Task: estimate the ωB97X-D3(BJ) result for the gas-phase reaction NbCl$_{2}$F$_{3}$ + HCl → NbCl$_{3}$F$_{2}$ + HF.
Answer: change in entropy from reactants to products at 298 K and 1 bar -12.7 J/(mol K) and ΣZPE(products) − ΣZPE(reactants) 4.1 kJ mol⁻¹

Task: estimate the r²SCAN ΔSCF on r²SCAN+rVV10 geometries result for an O atom (bonded to C, and to Ga of the surface) of intact adsorbed acetic acid on bare In0.5Ga0.5As(110) (coverage 0.69 per nm²) (remark: its lab check passed, but had no case like this; the alloy is an ordered stand-in; less sure, as electrons probably drifted into a level that the hole pulls down).
Answer: O 1s core ionization energy (relative to the vacuum level of the surface with no adsorbate, calibrated using one experimental peak) 537.70 eV

Q: What does DFT-r2SCAN give for Si at the coincidence-site interface formed by Cu(111) and wurtzite-type AlN(0001) with Al termination (one solute atom per 0.72 nm², matched at 13:9 surface cells, rotated by 13.9°, AlN strained by -2.2% and -2.2%) (remark: not checked against measurements; an idealized interface, with no sites tried inside the AlN)?
A: The lowest segregation energy, referenced to a substitutional site in bulk Cu (negative values favour segregation) is -0.29 eV.

Task: estimate the r²SCAN+rVV10 result for ZrO$_{2}$:Ga (Pca2₁, 6.25% cation-site substitution, 1.56% of O sites vacant for charge balance) (clamped to the polar phase's (001) plane at 0% biaxial strain, in its own lowest orientation, one quasi-random Zr30Ga2O63 cell).
Answer: effective coordination number of Ga 4.9, average bond length l$_{av}$ of Ga 1.959 Å, effective coordination number of Zr 6.6, average bond length l$_{av}$ of Zr 2.139 Å, effective coordination number of O 3.3 and average bond length l$_{av}$ of O 2.127 Å

Task: estimate the transition-state theory on r²SCAN+rVV10 result for a single Nb adatom at a close-packed step on the Cu(100) surface (remark: this method missed its lab check on barriers; the adatom is metastable, as it's lower once it enters or rearranges the surface; functionals disagree on its spin).
Answer: per-path rate constant for interlayer hopping down the step at 25 °C 2.5e-07 s⁻¹, per-path rate constant for interlayer hopping down the step at 100 °C 0.0018 s⁻¹, per-path rate constant for interlayer hopping down the step at 250 °C 44 s⁻¹ and per-path rate constant for interlayer hopping down the step at 400 °C 12000 s⁻¹

Q: What does transition-state theory on ωB97M-V//r²SCAN+rVV10 give for the reaction O-Co(C5H5)* + H2O2 → O-Co(OOH)* + CpH (co-reactant's ligand exchange; following O-H* + CoCp2 → O-Co(C5H5)* + CpH; the grafted Co is bonded to one O and one OH of the surface) on α-cristobalite SiO$_{2}$(101) with 4.9 single Si-OH groups per nm² (1.63 nm² cell) (remark: r2SCAN+rVV10 missed its lab check on barriers; a lower path may exist; a spin crossing wasn't calculated; the products lie above the transition state; the reference surface isn't in its lowest form; the reference surface relaxed to a lower form; the surface rearranged as it relaxed)?
A: The log10[k(300 °C)/s⁻¹], starting from the adsorbed state is 8.0 and the log10[k(400 °C)/s⁻¹], starting from the adsorbed state is 8.9.

Q: What does PBE0-D3(BJ)//ωB97X-D3(BJ) give for gas-phase decomplexation of pyridine from Co(CO)$_{2}$(NO)(py) (py: pyridine) (remark: not checked against measurements)?
A: The BDE at 0 K is 1.12 eV.

Q: What does PBEsol on HSE06 geometries give for Al on Zr's site next to N on O's site in HfZrO4 in Pc (polar orthorhombic phase, Hf and Zr in alternate (001) planes, charge +3, spin 1/2, on the O site with 1 Hf and 2 Zr at a mean 2.11 Å, about C1 symmetry, nucleus: N with 2 O at 1.32 to 1.35 Å and 1 Al at 1.94 Å, part of the defect and with the most spin)?
A: The a$_{iso}$(¹⁴N) is 27.3 MHz, the nitrogen-14 anisotropic hyperfine parameter (A∥ − a)/2 is 30.9 MHz, the ¹⁴N nuclear quadrupole coupling constant is 4.74 MHz and the Voronoi spin population of the atom is 0.521 electrons.

Q: What does HSE06 ΔSCF on r²SCAN+rVV10 geometries give for a C atom (bonded to O and Co; C-O 1.16 Å, C-Co 1.72 Å) of intact adsorbed dicobalt hexacarbonyl tert-butylacetylene on InGaZnO$_{4}$ (amorphous, bare surface) (coverage 0.86 per nm²) (remark: not checked against measurements; one small patch, and a learned potential made the glass; less sure, as electrons probably drifted into a level that the hole pulls down)?
A: The core-level C 1s binding-energy shift (relative to C bonded to O and Co in gaseous CCTBA, a mean over 6 such atoms) is 0.13 eV.

Q: What does r²SCAN+rVV10 give for a freestanding 2H-phase MoS$_{2}$ monolayer with one S atom replaced by P under 4% in-plane biaxial tension (remark: the carrier is lower when delocalised; such values missed their lab check)?
A: The ε(1+/0) − E$_{v}$ is -0.72 eV, the E$_{c}$ − ε(1+/0) is 1.60 eV and the ε(+1/0) − E$_{vac}$ is -6.63 eV.

Task: estimate the DD-PBE0 on HSE06 geometries result for Ni$_{\mathrm{Si}}$ in 3C-SiC in F$\bar{4}$3m, no. 216 (3C polytype, charge +1, spin 1/2, about C3v symmetry, nucleus: Ni with 4 C at 1.92 to 1.93 Å, part of the defect and with the most spin) (remark: not checked against measurements).
Answer: ⁶¹Ni quadrupole coupling constant -41.3 MHz

Q: What does ωB97X-D3(BJ) give for the gas-phase formation of Nb(CH$_{3}$)$_{4}$F and Al(CH$_{3}$)$_{2}$F from Nb(CH$_{3}$)$_{3}$F$_{2}$ and Al(CH$_{3}$)$_{3}$ via ligand exchange?
A: The entropy change at 298 K and 1 bar from the separated reactants to the singlet activated complex of step 2 of 2 is -190.8 J/(mol K) and the zero-point energy contribution to the transition-state enthalpy relative to the separated reactants (singlet pathway, step 2 of 2) is 10.7 kJ mol⁻¹.

Q: What does RPBE + transition-state theory with a kT/h prefactor give for a regular Si-O bond near the interface of HfSiO4 on Si(001) (0.1 Å into the Si from interface 1, the upper (001) face of Si against HfSiO4, total charge 0, reaction: among the atoms of Si-O + H2O, a step that breaks O-H and forms Si-O and O-H) (remark: one path at one site in one model; a more direct path may be much lower; not checked against measurements)?
A: The base-10 logarithm of the zero-point-corrected forward rate in s⁻¹ at 125 °C is -7.9, the base-10 logarithm of the zero-point-corrected forward rate in s⁻¹ at 400 °C is 0.8, the log10 of the ZPE-corrected reverse rate constant in s⁻¹ at 125 °C is 5.9 and the log10 of the ZPE-corrected reverse rate constant in s⁻¹ at 400 °C is 9.0.

Task: estimate the r²SCAN+rVV10 result for cluster of 3 Sn atoms on Ir(111) (unreacted with the surface) (remark: this method missed its lab check).
Answer: energy of the heaped or upright form relative to the flat-lying form 2.55 eV

Q: What does DFT-r2SCAN give for the (Va$_{\mathrm{In}}$–F$_{\mathrm{O}}$) defect complex in bixbyite In$_{2}$O$_{3}$ (on the In site with 6 O neighbours at a mean 2.19 Å, net spin 1 μB at charge +1 and 0 μB at charge 0) (remark: one charge is never the lowest (negative U); a lower electronic state was found; such energies were too low in their lab check)?
A: The vertical defect-to-conduction-band transition energy, initial charge 0 is 1.60 eV.

Task: estimate the r²SCAN ΔSCF on r²SCAN+rVV10 geometries result for an O atom (in C5MoO5; bonded to C; one of 3 alike) of the adsorbed product of the step Mo(CO)6 → Mo(CO)5* + CO* on bare Co(0001) (coverage 1.19 per nm²) (remark: its lab check passed, but had no case like this; the product may have lower forms).
Answer: O 1s core-level binding energy (CLBE, Fermi-level reference, aligned to one measured peak) 532.37 eV

Q: What does PBEsol on HSE06 geometries give for the (Fe$_{\mathrm{Ga}}$–Be$_{\mathrm{Ga}}$) defect complex in wurtzite GaN in P6$_{3}$mc, no. 186 (charge -1, spin 5/2, about C1 symmetry, nucleus: Be with 4 N at 1.82 to 1.84 Å, part of the defect, 3.13 Å from the atom with the most spin)?
A: The A$_{iso}$(⁹Be) is -0.57 MHz, the ⁹Be dipolar HFC constant A$_{dip}$ (A∥ = A$_{iso}$ + 2A_dip) is -0.35 MHz, the quadrupole interaction constant eQV_zz/h for ⁹Be is -0.06 MHz and the Voronoi spin population of the atom is 0.016 electrons.

Task: estimate the LAK on r²SCAN geometries result for an O atom (bonded to 2 In and 2 Zn; 2.91 Å from the defect) at interstitial H (charge -1; as H on metal; nearest metals Zn at 1.7 Å, Zn at 1.7 Å, Zn at 2.1 Å, In at 3.4 Å and Zn at 3.5 Å) in amorphous In-Zn oxide (In:Zn = 1:1) (remark: such values missed their lab check; a learned potential made the glass; usually not the lowest form at this charge; includes a lasting rearrangement of the glass; the sign means little, as η is near 1).
Answer: ¹⁷O quadrupolar coupling constant C_Q -2.30 MHz

Task: estimate the DFT-r2SCAN result for an O atom (bonded to 1 Ga and 2 Zn; 2.88 Å from the defect) at an O vacancy (charge 0; the missing O was bonded to 1 Ga and 3 Zn; nearest metals Ga at 1.6 Å, Zn at 1.7 Å, Zn at 1.9 Å, Zn at 2.4 Å and Zn at 3.4 Å) in amorphous mixed oxide of indium, gallium and zinc in the atomic proportions 2:1:3 (remark: not checked against measurements; a learned potential made the glass; with the core hole its sign may differ).
Answer: initial-state contribution to the O 1s binding energy shift from the average over O atoms in the defect-free film -0.26 eV and initial-state oxygen 1s core-electron binding energy minus that of the same atom without the defect -0.10 eV

Q: What does LAK with a full core hole on r²SCAN geometries give for an O atom (neighbours Ga at 1.85 Å (which has 4 O), Ga at 1.97 Å (5 O), In at 2.07 Å (4 O)) in amorphous InGaO_x (In/Ga = 1/5) (defect-free, quenched sample 7, 1 eV broadening, energy scale calibrated to ZnO's measured peak) (remark: not checked against measurements; a learned potential made the glass)?
A: The O K-edge XANES peak height (absolute cross section, peak 1 of 2) is 1.18 Mb and the σ$_{peak}$ (O K-edge, 2nd of 2 peaks) is 0.81 Mb.

Task: estimate the HSE06 ΔSCF on r²SCAN geometries result for the (O$_{\mathrm{i}}$–Zr$_{\mathrm{Y}}$) defect complex in cubic Y$_{2}$O$_{3}$ (charge -1, on the Y site with 6 O at 2.25 to 2.33 Å, atom: Zr with 7 O at 2.06 to 2.48 Å, part of the defect) (remark: such values missed their lab check, which had only other elements).
Answer: Zr 3d core-level binding energy shift relative to substitutional Zr on the Y site in charge state +1 -0.66 eV

Task: estimate the RPBE//r²SCAN+rVV10 result for the etch step (*Ge)3GeCl + H2O(g) → (*Ge)2GeCl(OH) + *GeH (H2O breaking the Ge-Ge back bond) on Ge(111) with one H on each top Ge atom (1.25 nm² cell) (remark: r2SCAN+rVV10 missed its lab check on barriers).
Answer: intrinsic activation energy (relative to the adsorbed reactant) 2.49 eV, transition-state energy relative to the separated reactants 2.47 eV and reverse activation energy 1.15 eV

Task: estimate the DFT-r2SCAN result for an O atom (bonded to 1 In and 3 Zn; 2.64 Å from the defect) at interstitial H (charge -1; as H on metal; nearest metals In at 1.8 Å, Zn at 1.9 Å, Zn at 2.1 Å, In at 2.9 Å and In at 2.9 Å) in amorphous InZnO_x (In/Zn = 1/2) (remark: not checked against measurements; a learned potential made the glass; usually not the lowest form at this charge; without the cell's charged background, about 0.2 eV higher per unit of positive charge; with the core hole its sign may differ).
Answer: initial-state contribution to the O 1s binding energy shift from the average over O atoms in the defect-free film -0.29 eV and initial-state oxygen 1s core-electron binding energy minus that of the same atom without the defect -0.31 eV

Q: What does PBE0-D3(BJ)//ωB97X-D3(BJ) give for the gas-phase reaction SiCl(CH$_{3}$)$_{3}$ + HI → SiClI(CH$_{3}$)$_{2}$ + CH$_{4}$?
A: The molar reaction enthalpy Δ$_{r}$H at T = 298 K is -84.3 kJ mol⁻¹.

Q: What does DFT-r2SCAN give for Cr$_{\mathrm{Nb}}$ in NbC in Fm$\bar{3}$m, no. 225 (remark: not checked against measurements)?
A: The Cr impurity formation energy, referenced to bulk Cr and bulk Nb is 1.68 eV.

Q: What does LAK with a full core hole on r²SCAN geometries give for an O atom (neighbours Ga at 1.80 Å (which has 4 O), Ga at 1.88 Å (4 O), Zn at 1.95 Å (5 O)) in amorphous GaZnO_x (Ga/Zn = 1/1) (defect-free, quenched sample 4, 1 eV broadening, energy scale calibrated to ZnO's measured peak) (remark: such values missed their lab check; a learned potential made the glass)?
A: The E$_{onset}$ (O K-edge, σ = 0.25 Mb) is 532.81 eV, the absorption-weighted mean photon energy ⟨E⟩ at the O K edge from 528 to 548 eV is 538.94 eV, the O K-edge NEXAFS peak position (1st of 4) is 534.9 eV, the O K-edge XAS peak position (peak 2 of 4) is 537.1 eV, the energy of the 3rd of 4 peaks in the O K-edge XAS spectrum is 539.2 eV and the position of the 4th of 4 absorption peaks at the O K edge is 543.2 eV.

Q: What does PBEsol ΔSCF on r²SCAN+rVV10 geometries give for a Si atom (in SiH3; bonded to 3 H, and to O of the surface) of the adsorbed product of the step O-H* + SiH3(NiPr2) → O-SiH3* + HNiPr2 on hydroxylated α-Al$_{2}$O$_{3}$(0001) surface with 5.1 terminal and 5.1 bridging OH groups per nm² (coverage 0.73 per nm²) (remark: not checked against measurements; the product may have lower forms)?
A: The ΔE$_{B}$(Si 2p3/2) relative to gaseous SiH$_{3}$(NiPr$_{2}$) (reference Si bound to 3 H and N) is 0.05 eV.

Task: estimate the ωB97X-D3(BJ) result for the transition state of the gas-phase reaction Ru(C2H5)Cp(CO)2 + Si(CH3)(OSiH3)3 → Ru(C2H5)(CH3)(CO)2 + Si(OSiH3)3(cyclo[CHCHCHCHCH]) (singlet path; second reactant: a molecular model of a methyl; surface modeled: a low-k organosilicate) (remark: another of the model's groups binds in the highest saddle, which may lie too low).
Answer: length of the developing silicon–carbon bond 1.91 Å and Si–C Mayer bond order (forming bond) 0.95

Task: estimate the harmonic transition-state theory on rev-vdW-DF2 result for dissociation of adsorbed W(CH$_{3}$)$_{6}$ into adsorbed W(CH$_{3}$)$_{5}$ and CH$_{3}$ on the Si-terminated (112) surface of tetragonal WSi$_{2}$ carrying 7.2 H atoms per nm² (1.24 nm² cell) (remark: this method missed its lab check on clean surfaces' barriers; may be too fast, as any rise to the separated fragments isn't counted).
Answer: 200 °C forward rate constant, log10(k/s⁻¹) 4.8, 300 °C forward rate constant, log10(k/s⁻¹) 6.3 and 400 °C forward rate constant, log10(k/s⁻¹) 7.4

Task: estimate the HSE06 + transition-state theory with r²SCAN prefactors result for H interstitial in an amorphous In-Zn mixed oxide (In:Zn = 2:1 by moles of metal) (mean over samples) (remark: a learned potential made the glass; the activation energy is too high, to judge by measurements).
Answer: lg(D / cm² s⁻¹) at 100 °C, Fermi level at E$_{C}$, with trapping at charge -1 -18.1, lg(D / cm² s⁻¹) at 200 °C, Fermi level at E$_{C}$, with trapping at charge -1 -14.6 and lg(D / cm² s⁻¹) at 300 °C, Fermi level at E$_{C}$, with trapping at charge -1 -12.3

Q: What does LAK on r²SCAN geometries give for an O atom (bonded to 1 In, 1 Ga and 1 Zn at 1.85 to 2.21 Å) in amorphous mixed oxide of indium, gallium and zinc in the atomic proportions 1:2:1 (defect-free, quenched sample 7) (remark: such values missed their lab check; a learned potential made the glass)?
A: The ¹⁷O quadrupolar coupling constant C_Q is 4.82 MHz.

Q: What does rev-vdW-DF2 give for the band of the rock of CH3 bonded to Si (the highest in wavenumber of 3 such; 3 modes per cell) at the reacting site after the step SiMe3(NMe2) → SiMe3* + NMe2* on clean (111) surface of aluminum (1.1 nm² cell) (remark: not checked against measurements; the product may have lower forms)?
A: The infrared intensity per cell for polarization perpendicular to the surface is 61 km/mol.